Computed values

Task: estimate the DFT-PBEsol result for wurtzite AlN with Zn on 8.33% of the cation sites and Ta on 4.17% of the cation sites (stress-free, one quasi-random Al42Zn4Ta2N48 cell) (remark: the same calculation in r2SCAN+rVV10 missed its lab check).
Answer: electromechanical coupling kt² 8.4 %

Q: What does r²SCAN+rVV10 give for lithium- and titanium-codoped wurtzite AlN, with 4.17% and 8.33% of cation sites occupied, respectively (stress-free, one quasi-random Al42Ti4Li2N48 cell) (remark: this method missed its lab check)?
A: The electromechanical coupling kt² is 8.2 %.